crystal & case & theory & remark & base-10 logarithm of the desorption rate constant in s⁻¹ at 200 °C & base-10 logarithm of the desorption rate constant in s⁻¹ at 300 °C & base-10 logarithm of the desorption rate constant in s⁻¹ at 400 °C \\
\hline
surface species Al(C₂H₅)₂(pentane-2,4-dionato) on aluminum/iridium-terminated IrAl(110) & acac: acetylacetonate & detailed balance with unit sticking on optB88-vdW//rev-vdW-DF2 & the same calculation in rev-vdW-DF2 missed its lab check on binding energies; a bond is so stretched that an adsorbate may be little more than its pieces & 3.2 & 6.6 & 8.9 \\